DFT results

formula, case, functional, remark, result
the reaction Mo(CH2CHCH2)Cp(CO)2* → Mo(CH2CCH2)Cp(CO)2* + H* on Mo(321) precovered with 6.6 CO per nm², 1.67 nm² cell, harmonic transition-state theory on RPBE//rev-vdW-DF2, "an adsorbate's ring lies on the surface, and has nearly left its metal; the barrier may be far too high, as the path may not begin at the reactant's lowest pose; may be too fast, as any rise to the separated fragments isn't counted", log10 of the forward rate constant in s⁻¹ (200 °C) 4.0; log10 of the forward rate constant in s⁻¹ (300 °C) 5.6; log10 of the forward rate constant in s⁻¹ (400 °C) 6.7
decomposition of surface-bound CH₃C(CH₂)OH to surface-bound CH₃C(CH)OH and hydrogen adatom on Pt(111), -, harmonic transition-state theory on rev-vdW-DF2, this method missed its lab check on barriers, "log10 of the forward rate constant in s⁻¹ (200 °C) 7.0; log10 of the forward rate constant in s⁻¹ (300 °C) 8.0; log10 of the forward rate constant in s⁻¹ (400 °C) 8.7; log10 of the backward rate constant in s⁻¹ (300 °C, per site at unit coverages) 6.4; log10 of the reaction probability per collision from the gas (300 °C) 0.0"
CH₃ loss from Al(acac)(CH₃)₂* giving Al(acac)(CH₃)* + CH₃* on Ru(101̄1), acac: acetylacetonate, harmonic transition-state theory on RPBE//rev-vdW-DF2, -, "log10 of the forward rate constant in s⁻¹ (200 °C) 11.8; log10 of the forward rate constant in s⁻¹ (300 °C) 11.9; log10 of the forward rate constant in s⁻¹ (400 °C) 12.1; log10 of the backward rate constant in s⁻¹ (300 °C, per site at unit coverages) 5.7; log10 of the reaction probability per collision from the gas (300 °C) -5.4"
CH₃OH* → CH₃* + OH* over Ir(211) precovered with acetylacetonate at 1.6 nm⁻², "1.82 nm² cell, acac: acetylacetonate", harmonic transition-state theory on r2SCAN+rVV10//rev-vdW-DF2, "the same calculation in rev-vdW-DF2 missed its lab check on clean surfaces' barriers; the layer has a lower arrangement that the search missed; the barrier may be too high, as the path starts above the reactants' lowest state; the search may have missed a lower arrangement of the layer", "log10 of the forward rate constant in s⁻¹ (200 °C) -6.3; log10 of the forward rate constant in s⁻¹ (300 °C) -2.9; log10 of the forward rate constant in s⁻¹ (400 °C) -0.5; log10 of the backward rate constant in s⁻¹ (300 °C, per site at unit coverages) -12.5; log10 of the reaction probability per collision from the gas (300 °C, if the layer doesn't block it) -8.9"
bond scission in Mo(NH)(PF₃)₄* to give Mo(PF₃)₄* and NH* on a β-Mo₂N(001) slab terminated by Mo and N atoms, -, harmonic transition-state theory on r2SCAN+rVV10//rev-vdW-DF2, the same calculation in rev-vdW-DF2 missed its lab check on barriers; a bond is so stretched that an adsorbate may be little more than its pieces; further bonds break past the saddle, log10 of the forward rate constant in s⁻¹ (200 °C) 8.1; log10 of the forward rate constant in s⁻¹ (300 °C) 9.0; log10 of the forward rate constant in s⁻¹ (400 °C) 9.7
CH₂CH(CH₂)NC(CH₂)NC(CH₂)CH₂* → CH₂C(CH₂)NC(CH₂)N* + CH₂CHCH₂* on the Ni/Si-terminated NiSi(010) surface (b < a < c), -, harmonic transition-state theory on optB88-vdW//rev-vdW-DF2, the same calculation in rev-vdW-DF2 missed its lab check on barriers, log10 of the forward rate constant in s⁻¹ (200 °C) 4.4; log10 of the forward rate constant in s⁻¹ (300 °C) 6.0; log10 of the forward rate constant in s⁻¹ (400 °C) 7.2
surface reaction NH₂(ads) + O(ads) → NH(ads) + OH(ads) on Si/Ti-terminated Ti₅Si₃(0001), -, harmonic transition-state theory on optB88-vdW//rev-vdW-DF2, the same calculation in rev-vdW-DF2 missed its lab check on barriers; the program warned about an electronic state; an adsorbed atom has sunk below the surface; a much lower path may exist, "log10 of the forward rate constant in s⁻¹ (200 °C, per site at unit coverages) -15.3; log10 of the forward rate constant in s⁻¹ (300 °C, per site at unit coverages) -10.5; log10 of the forward rate constant in s⁻¹ (400 °C, per site at unit coverages) -7.0"
Al(N(CH₃)₂)Cl(ads) → AlCl(ads) + N(CH₃)₂(ads) on D0₂₃ ZrAl₃(110) (Al-terminated), -, harmonic transition-state theory on rev-vdW-DF2, this method missed its lab check on barriers, "log10 of the forward rate constant in s⁻¹ (200 °C) 4.2; log10 of the forward rate constant in s⁻¹ (300 °C) 5.8; log10 of the forward rate constant in s⁻¹ (400 °C) 7.0; log10 of the backward rate constant in s⁻¹ (300 °C, per site at unit coverages) 6.9"
H₂O₂ decomposition (H₂O₂* → 2 OH*) on Rh(111) predosed with 1.9 EtCp per nm², 1.57 nm² cell, harmonic transition-state theory on RPBE//rev-vdW-DF2, -, "log10 of the forward rate constant in s⁻¹ (200 °C) 9.0; log10 of the forward rate constant in s⁻¹ (300 °C) 9.7; log10 of the forward rate constant in s⁻¹ (400 °C) 10.1; log10 of the backward rate constant in s⁻¹ (300 °C, per site at unit coverages) -8.5"
reaction [CH3][N]1[SiH]2[N]([CH3])[C]12[CH3]* → cyclo[C(CH3)N(CH3)SiHN(CH3)]* on Co(0001), -, harmonic transition-state theory on rev-vdW-DF2, this method missed its lab check on barriers; it probably has a faster way to split; an earlier saddle may be higher; further bonds break past the saddle, log10 of the forward rate constant in s⁻¹ (200 °C) 3.6; log10 of the forward rate constant in s⁻¹ (300 °C) 4.6; log10 of the forward rate constant in s⁻¹ (400 °C) 5.3; log10 of the backward rate constant in s⁻¹ (300 °C) 10.4; log10 of the reaction probability per collision from the gas (300 °C) 0.0
the reaction CH2N* → HCN* + H* on Al-terminated Ni2Al3(10-11), -, harmonic transition-state theory on r2SCAN+rVV10//rev-vdW-DF2, the same calculation in rev-vdW-DF2 missed its lab check on barriers, "log10 of the forward rate constant in s⁻¹ (200 °C) 0.7; log10 of the forward rate constant in s⁻¹ (300 °C) 2.9; log10 of the forward rate constant in s⁻¹ (400 °C) 4.4; log10 of the backward rate constant in s⁻¹ (300 °C, per site at unit coverages) 3.4"
reaction Al(CH3CH(CH2)CH3)I2* → Al(CH3CH(CH2)CH3)I* + I* on Al/Cu-terminated θ-CuAl2(101), -, harmonic transition-state theory on RPBE//rev-vdW-DF2, -, "log10 of the forward rate constant in s⁻¹ (200 °C) 12.3; log10 of the forward rate constant in s⁻¹ (300 °C) 12.3; log10 of the forward rate constant in s⁻¹ (400 °C) 12.3; log10 of the backward rate constant in s⁻¹ (300 °C, per site at unit coverages) 10.8; log10 of the reaction probability per collision from the gas (300 °C) -0.5"
reaction Ti(N(CH3)2)2Cl2* → Ti(N(CH3)2)2Cl* + Cl* on Si-terminated C54-TiSi2(111) precovered with 3.7 N(CH3)2 per nm², 1.36 nm² cell, harmonic transition-state theory on rev-vdW-DF2, "this method missed its lab check on clean surfaces' barriers; the saddle has no imaginary mode on a rigid slab; the surface itself rearranges; the layer rearranges into a higher form than its reference, and a lower one may exist; may be too fast, as any rise to the separated fragments isn't counted", "log10 of the forward rate constant in s⁻¹ (200 °C) -9.6; log10 of the forward rate constant in s⁻¹ (300 °C) -6.1; log10 of the forward rate constant in s⁻¹ (400 °C) -3.7; log10 of the reaction probability per collision from the gas (300 °C, if the layer doesn't block it) -19.8"
"loss of one Cl atom from adsorbed AlH(CH₃)₂Cl to the surface, forming AlH(CH₃)₂* and Cl*, on Al-terminated NiAl(100)", -, harmonic transition-state theory on r2SCAN+rVV10//rev-vdW-DF2, the same calculation in rev-vdW-DF2 missed its lab check on barriers; a bond is so stretched that an adsorbate may be little more than its pieces, log10 of the forward rate constant in s⁻¹ (200 °C) 11.1; log10 of the forward rate constant in s⁻¹ (300 °C) 11.3; log10 of the forward rate constant in s⁻¹ (400 °C) 11.4
reaction CoCp(CO)* → Co(CO)* + (Cp)* on Co/Si-terminated CoSi2(110), -, harmonic transition-state theory on optB88-vdW//rev-vdW-DF2, "the same calculation in rev-vdW-DF2 missed its lab check on barriers; the path may rise further; only an estimate, as no saddle converged", "log10 of the forward rate constant in s⁻¹ (200 °C) -3.0; log10 of the forward rate constant in s⁻¹ (300 °C) -0.1; log10 of the forward rate constant in s⁻¹ (400 °C) 1.9; log10 of the backward rate constant in s⁻¹ (300 °C, per site at unit coverages) -5.0"
reaction Mo((CH3)3CN)2* → Mo(CH3C(CH2)(CH3)N)((CH3)3CN)* + H* on Mo/Si-terminated tetragonal MoSi2(110), -, harmonic transition-state theory on rev-vdW-DF2, this method missed its lab check on barriers, "log10 of the forward rate constant in s⁻¹ (200 °C) -2.0; log10 of the forward rate constant in s⁻¹ (300 °C) 0.5; log10 of the forward rate constant in s⁻¹ (400 °C) 2.3; log10 of the backward rate constant in s⁻¹ (300 °C, per site at unit coverages) 2.1"
reaction SiF* → F* + Si* on Si-terminated ZrSi2(021) (axes c < a < b), -, harmonic transition-state theory on optB88-vdW//rev-vdW-DF2, the same calculation in rev-vdW-DF2 missed its lab check on barriers, "log10 of the forward rate constant in s⁻¹ (200 °C) 1.4; log10 of the forward rate constant in s⁻¹ (300 °C) 3.3; log10 of the forward rate constant in s⁻¹ (400 °C) 4.7; log10 of the backward rate constant in s⁻¹ (300 °C, per site at unit coverages) 3.0"
cleavage of CH₃OH* into CH₃O* and H* on Al/Cu-terminated η2-CuAl(001) (setting with b shortest and a longest), -, harmonic transition-state theory on RPBE//rev-vdW-DF2, -, "log10 of the forward rate constant in s⁻¹ (200 °C) 8.8; log10 of the forward rate constant in s⁻¹ (300 °C) 9.4; log10 of the forward rate constant in s⁻¹ (400 °C) 9.9; log10 of the backward rate constant in s⁻¹ (300 °C, per site at unit coverages) 2.4; log10 of the reaction probability per collision from the gas (300 °C) -3.2"
step TaI₅* + H* → TaI₄* + HI* on Al-terminated Al₃Ta(110) at a pre-existing H coverage of 17.2 per nm², 1.4 nm² cell, harmonic transition-state theory on r2SCAN+rVV10//rev-vdW-DF2, "the same calculation in rev-vdW-DF2 missed its lab check on clean surfaces' barriers; the surface itself rearranges; it may split as it lands; the barrier may be too high, as the path starts above the reactants' lowest state; the layer rearranges into a higher form than its reference, and a lower one may exist; the search may have missed a lower arrangement of the layer; may include a further rebuilding of the surface; the path's real top is probably higher; only an estimate, as no saddle converged; may be too fast, as any rise to the separated fragments isn't counted", "log10 of the forward rate constant in s⁻¹ (200 °C, per site at unit coverages) -22.5; log10 of the forward rate constant in s⁻¹ (300 °C, per site at unit coverages) -16.3; log10 of the forward rate constant in s⁻¹ (400 °C, per site at unit coverages) -11.8"
reaction HfCpCl3* → HfCl3* + (Cp)* on Hf/N-terminated HfN(100), -, harmonic transition-state theory on r2SCAN+rVV10//rev-vdW-DF2, the same calculation in rev-vdW-DF2 missed its lab check on barriers; DFT didn't follow the whole path, "log10 of the forward rate constant in s⁻¹ (200 °C) 4.8; log10 of the forward rate constant in s⁻¹ (300 °C) 6.3; log10 of the forward rate constant in s⁻¹ (400 °C) 7.3; log10 of the backward rate constant in s⁻¹ (300 °C, per site at unit coverages) 7.4; log10 of the reaction probability per collision from the gas (300 °C) 0.0"
SiH₃CH₃* → SiH₂CH₃* + H* on Co/Si-terminated CoSi(100) with 2.6 acac per nm², "1.56 nm² cell, acac: acetylacetonate", harmonic transition-state theory on optB88-vdW//rev-vdW-DF2, the same calculation in rev-vdW-DF2 missed its lab check on clean surfaces' barriers, log10 of the forward rate constant in s⁻¹ (200 °C) 7.4; log10 of the forward rate constant in s⁻¹ (300 °C) 8.0; log10 of the forward rate constant in s⁻¹ (400 °C) 8.4
reaction CH3* → CH2* + H* on Si-terminated MnP-type RhSi(011) (axes b < a < c) precovered with 8.8 CH3 per nm², 1.58 nm² cell, harmonic transition-state theory on optB88-vdW//rev-vdW-DF2, the same calculation in rev-vdW-DF2 missed its lab check on clean surfaces' barriers; the layer rearranges into a lower form than its reference; the layer has a lower arrangement that the search missed; counts from the reactant's rearranged layer; the search may have missed a lower arrangement of the layer, log10 of the forward rate constant in s⁻¹ (200 °C) 5.1; log10 of the forward rate constant in s⁻¹ (300 °C) 6.5; log10 of the forward rate constant in s⁻¹ (400 °C) 7.5